Computed values

Q: What does PBEsol on r²SCAN+rVV10 geometries give for perovskite SrZrO3 with 1 Sr vacancy and 1 O vacancy in 8 formula units (lowest arrangement found, stress-free, space group Pm, pseudocubic axes a ≤ b ≤ c) (remark: not checked against measurements)?
A: The mean Born dynamical charge of oxygen in the a direction is -2.79 e, the mean oxygen dynamical effective charge along the b axis is -2.82 e and the average Born effective charge of O along the c axis is -2.63 e.

Task: estimate the PBEsol on r²SCAN+rVV10 geometries result for perovskite BaZrO$_3$ with 1 Al_Zr and 1 Ta_Zr substitutions in 8 formula units (lowest arrangement found, stress-free, space group Pm-3m, pseudocubic axes a ≤ b ≤ c) (remark: not checked against measurements).
Answer: mean Born dynamical charge of oxygen in the a direction -2.90 e, mean oxygen dynamical effective charge along the b axis -2.90 e and average Born effective charge of O along the c axis -2.90 e

Q: What does PBEsol on r²SCAN+rVV10 geometries give for rutile TiO2 with 1 Sr for Ti and 1 O vacancy in 12 formula units (lowest arrangement found, stress-free, space group P1, the ideal rutile cell's axes a ≤ b) (remark: not checked against measurements; the rutile cell is probably only metastable; the rutile cell is partly reconstructed; the rutile cell can't hold a distortion that may lower it)?
A: The mean Born dynamical charge of oxygen in the a direction is -2.71 e, the mean oxygen dynamical effective charge along the b axis is -2.82 e and the average Born effective charge of O along the c axis is -3.01 e.

Task: estimate the PBEsol on r²SCAN+rVV10 geometries result for rocksalt CaO with 1 Ca replaced by Be in a supercell of 16 formula units (equilibrium R3m lattice, pseudocubic axes a, b, c from shortest to longest) (remark: not checked against measurements).
Answer: mean Born dynamical charge of oxygen in the a direction -2.31 e, mean oxygen dynamical effective charge along the b axis -2.31 e and average Born effective charge of O along the c axis -2.31 e